Within rev-vdW-DF2, Al(C$_2$H$_5$)Cl on the Al-terminated (110) surface of Al$_3$Ti is found to have an adsorbate net charge from Bader charge analysis of -0.56 e, a change in work function due to adsorption of one adsorbate per 1.4 nm² of 0.08 eV and a top harmonic vibrational frequency of the adsorbed species of 2982 cm⁻¹.
Within r²SCAN-D4//PBE0-D3(BJ), the gas-phase reaction Sb(NMe2)3 + H2O → Sb(NMe2)2(OH) + HNMe2 (remark: not checked against measurements; the barrier from the reactants' complex may be much higher) is found to have a ΔH‡ (298 K), one step, relative to separated reactants of 5.4 kJ/mol.
Within r²SCAN-D4//ωB97X-D3(BJ), the gas-phase dissociative electron attachment e⁻ + Mo(CO)2(NO) → Mo(CO)2⁻ + NO (remark: not checked against measurements) is found to have a thermodynamic threshold (T = 0 K) of 1.79 eV.
An O atom (bonded to C, and to Ru of the surface; one of 3 alike) of intact adsorbed Mo(CO)6 on bare (110) face of RuAl (surface coverage 1.00 nm⁻²) was studied in RPBE ΔSCF on r²SCAN+rVV10 geometries (remark: not checked against measurements; at best metastable, as a reacted form is lower), where its O 1s binding energy plus the adsorbate-free surface's work function, minus the 1s binding energy of O bonded to C in gaseous hexacarbonylmolybdenum equals -3.94 eV.